Task: estimate the r²SCAN result for monoclinic TaNb2P3 (C2, no. 5).
Answer: lattice constant a 4.711 Å, lattice parameter b 11.44 Å, lattice constant c 7.445 Å and interaxial angle β in the conventional cell 108.3 degrees

Task: estimate the LDA result for Heusler MnNi2Ge (Fm-3m, no. 225).
Answer: magnetic moment per atom 0.98 μ_B/atom

Q: What does PBE+D3(BJ) give for the cubic magnesium stannide(1 1 0) surface (7.1 Å slab) (remark: doubtful: it includes the strain energy of another functional's geometry)?
A: The E_surf is 0.86 J/m².

Q: What does PET-OMAD-S (machine-learned potential) give for orthorhombic TaWMo2P4 (Pmm2, no. 25)?
A: The formation enthalpy is -0.76 eV per atom.

Task: estimate the GGA-PBEsol result for monoclinic InGa2Al2P5 (Pm, no. 6) (remark: doubtful).
Answer: conduction-band effective mass 0.36 m₀

Q: What does GGA-PBE give for rhombohedral YInAl2O6 (R3, no. 146)?
A: The conduction-band effective mass is 0.37 m₀.

Task: estimate the GGA-PBEsol result for the tetragonal RuPdNiSi6(1 0 0) surface (I4mm, no. 107) (5.9 Å slab) (remark: doubtful: it includes the strain energy of another functional's geometry).
Answer: E_surf 1.48 J/m²

Q: What does RPBE give for the (100) surface of In5P4As (Imm2) (4.2 Å film) (remark: doubtful: it includes the strain energy of another functional's geometry)?
A: The E_surf is 0.39 J/m².

Task: estimate the r²SCAN result for monoclinic Hf5TiMo2N4 (C2, no. 5).
Answer: volumetric mass density 11.51 g cm⁻³, mean nearest-neighbour distance 2.109 Å, lattice constant a 6.189 Å, lattice parameter b 8.955 Å, lattice constant c 6.188 Å and interaxial angle β in the conventional cell 91.27 degrees

Q: What does GGA-PBE give for VNiSi (F-43m) (remark: without LO-TO splitting)?
A: The top zone-centre optical mode is 322 1/cm.

Q: What does HSE give for the trigonal HgZnSeTe(11-20) surface (P3m1, no. 156) (4.3 Å slab)?
A: The theoretical minimum direct energy gap is 2.882 eV.

Task: estimate the rSCAN result for the wurtzite aluminum antimonide(11-20) surface (13.0 Å slab).
Answer: conduction band minimum below the vacuum level 3.87 eV
As measured, AlSb (F-43m) has an electron affinity of 3.64 eV.

Task: estimate the SevenNet-0 (machine-learned potential) result for orthorhombic Ti2HfCN2 (Imm2, no. 44).
Answer: bulk modulus B 264 GPa

Q: What does LDA give for the orthorhombic CaBi2(0 0 1) surface (Cmcm, no. 63) (11.3 Å slab) (remark: doubtful: it includes the strain energy of another functional's geometry)?
A: The E_surf is 0.72 J/m².

Task: estimate the SevenNet-l3i5 (machine-learned potential) result for monoclinic BaPbS2O6 (P21/m, no. 11).
Answer: V/N 16.6 Å^3/atom

Task: estimate the GGA-PBE result for GaAlO3 (R3c).
Answer: V/N 9.5 Å^3/atom